Calculated properties

r2SCAN+rVV10 with HSE06 band edges gives hexagonal ScB2(10-11) on an orthorhombic GeSe(100) substrate (remark: this method failed a lab check: a barrier's change between two metals on one substrate) an electron Schottky barrier of 0.40 eV and a hole Schottky barrier of 0.94 eV.
r2SCAN+rVV10 gives a film of TiAl(101) on AlF3(11−20) (remark: this method failed a lab check: a work of adhesion's change between two substrates) a W_sep of 0.80 J m-2, an adhesion energy W_ad (capped at twice the metal's surface energy) of 0.80 J m-2 and a contact angle (CA) of 127 °.
r2SCAN+rVV10 with HSE06 band edges predicts that orthorhombic Ag2BaSnS4(100)/rhombohedral KPrS2(0001) (remark: 4f levels left out) has a valence band offset (film relative to the substrate) of -0.81 eV and a conduction band offset (film relative to the substrate) of -2.57 eV.
r2SCAN+rVV10 with HSE06 band edges predicts that 1L HfS2 in contact with TiC(100) (remark: this method failed a lab check: a barrier's change between two contacts, against spectra) has an electron Schottky barrier of 0.262 eV and a hole Schottky barrier of 1.792 eV.
r2SCAN+rVV10 with HSE06 band edges gives a film of Cd(0001) on ZnAl2O4(001) an electron Schottky barrier of 2.34 eV.
r2SCAN+rVV10 predicts that a film of tetragonal TaAs(101) on triclinic Fe3Al2Si3(001) (remark: this method failed a lab check: work of separation) has a W_sep of 3.30 J m-2.
r2SCAN+rVV10 predicts that P213 FeSi(110) on F-43m AlSb(110) has a W_sep of 2.35 J m-2, a minimum interfacial distance of 2.37 Å and an interface dipole barrier of 0.94 eV.
DFT (r2SCAN) gives Nb on AlN(10-10) an interfacial energy of 2.04 J m-2.
r2SCAN+rVV10 with HSE06 band edges predicts that tetragonal Ga2AsP(112) [zincblende (110)]/rhombohedral RbSmO2(10-14) (remark: 4f levels left out) has a valence band offset (film relative to the substrate) of 1.47 eV and a conduction band offset (film relative to the substrate) of -1.66 eV.
r2SCAN+rVV10 gives a film of rhombohedral BiFeO3(11-20) on cubic AlSb(110) a W_sep of 1.33 J m-2, a minimum interfacial distance of 1.75 Å and an interface dipole barrier of -1.46 eV.
hybrid DFT (HSE06) gives cubic InP(110)/tetragonal CuGaTe2(110) a valence band offset (film relative to the substrate) of -0.74 eV.
r2SCAN+rVV10 predicts that a film of tetragonal TiSb2(110) on tetragonal LaOF(001) has a minimum interfacial distance of 2.05 Å and an interface dipole barrier of 1.12 eV.